First-principles data

baddeleyite-type hafnium(IV) oxide, O-site C neighboring Hf-site Zr, charge +3, spin 1/2, on the O site with 3 Hf at a mean 2.08 Å, about C1 symmetry, nucleus: Hf with 6 O at 2.03 to 2.28 Å and 1 C at 2.45 Å, 2.45 Å from the atom with the most spin
functional: HSE06 hybrid DFT
Voronoi spin population of the atom: 0.050 electrons
atomic s spin population ρs (PAW sphere): 0.002 electrons
site-projected net spin of p character (PAW sphere): 0.004 electrons
Nd↑ − Nd↓ in the atom's PAW sphere: 0.038 electrons